Calculated properties

CrGa2S4 (P-3m1, no. 164)
functional: r2SCAN-L
net magnetic moment μ: 0.54 μB/atom

RuCoNi (C2/m), (100) surface, 10.5 Å film
functional: r2SCAN
net magnetic moment μ: 0.93 μB/atom

beta-uranium disilicide, (11-20) surface, 8.0 Å thin film
functional: LDA
net magnetic moment μ: 0.52 μB/atom

corundum-type V2O3 (R-3c)
functional: HISS
net magnetic moment μ: 0.80 μB/atom

CrPdP (P-62m, no. 189), (10-10) surface, 16.4 Å thin film
functional: PBEsol
net magnetic moment μ: 1.03 μB/atom

PbCl2-type europous chloride, (010) surface, 8.8 Å thin film
functional: HSE03
net magnetic moment μ: 2.33 μB/atom

CsRbRuCl4Br2 (I-4m2)
functional: AM05
net magnetic moment μ: 0.22 μB/atom

Mg2VBr6 (C2/m), sheet, 2 layers
functional: TASK
net magnetic moment μ: 0.33 μB/atom